Computed values

Calculations on a free-standing (010) film of 2 cation layers cut from polar orthorhombic (Pca21) ZrO2 (polar axis c, bare) with r2SCAN+rVV10 (remark: not checked against measurements) yield an energy of the crystal that it was cut from relative to the bulk monoclinic (P21/c) phase of 34.8 meV per cation.

With one-shot HSE06 on r2SCAN+rVV10 orbitals and geometries, we obtain for a free-standing (011) slab of polar orthorhombic (Pca21) Hf0.5Zr0.5O2 with 8 cation layers (polar axis c, Hf and Zr in alternate planes, with 3 × (O replaced by NH) on each face per 37 Å² cell) (remark: not checked against measurements) an energy of the crystal that it was cut from relative to the bulk monoclinic (P21/c) phase of 66.1 meV per cation.

Calculations on a free-standing (101) slab of polar orthorhombic (Pca21) HfO2 with 8 cation layers (polar axis c, with 1 H2O taken up on each face per 36 Å² cell) with r2SCAN+rVV10 (remark: not checked against measurements) yield an energy of the crystal that it was cut from relative to the bulk monoclinic (P21/c) phase of 44.8 meV per cation.